Calculated properties

According to PBE0-D3(BJ)//ωB97X-D3(BJ), the gas-phase ion-pair dissociation e⁻ + FSO3H → OSFO2⁻ + H⁺ + e⁻ (parent molecule: fluorosulfonic acid) (remark: not checked against measurements) has a thermochemical threshold E$_{th}$(0 K) of 13.09 eV. At the ωB97M-V//ωB97X-D3(BJ) level, dissociative electron ionisation of an isolated NiO molecule into Ni⁺, neutral O and 2 outgoing electrons (remark: not checked against measurements; unsure, as CCSD(T) disagrees; the double hybrid and the other functionals disagree) shows a thermochemical threshold E$_{th}$(0 K) of 11.15 eV. According to B2GP-PLYP-D3(BJ)//ωB97X-D3(BJ), the gas-phase ion-pair formation e⁻ + SnMe3I → SnMe2I⁺ + CH3⁻ + e⁻ (remark: not checked against measurements) has a thermochemical threshold E$_{th}$(0 K) of 9.63 eV. According to B2GP-PLYP-D3(BJ)//ωB97X-D3(BJ), the gas-phase dissociative ionization e⁻ + V(NMe2)2 → V(NMe2) + NMe2⁺ + 2 e⁻ (remark: not checked against measurements; a ground state's spin is unsure; the ion is taken intact, though it has a lower isomer) has a thermochemical threshold E$_{th}$(0 K) of 12.09 eV.